Computed values

Within r²SCAN+SOC, W substituting for Zr in ZrPdAg [P4/nmm] (1 in 8) (remark: doubtful) is found to have a substitutional energy of 1.36 eV.

Within PET-OMat-S (machine-learned potential), a neutral nitrogen interstitial in Sc$_{6}$Au$_{5}$Ga [C2/m] (pure-element reservoirs, 36-atom supercell) is found to have a formation enthalpy of -1.33 eV.